Computed values

Q: What does DFT-HSE06 give for interstitial H near the interface of SiO2 on Si(111) (9.0 Å into the Si from interface 2, bonded to 2 Si at charge +1, bonded to 1 Si at charge -1) (remark: one site in one model; a metastable level; this method missed its lab check)?
A: The optical (vertical) transition level ε_opt(0→+1) above the valence band edge of Si is 0.91 eV, the Franck-Condon shift in the final state of the 0 → +1 charge transition is 0.07 eV and the ΔQ (+1/0) is 1.0 amu^½ Å.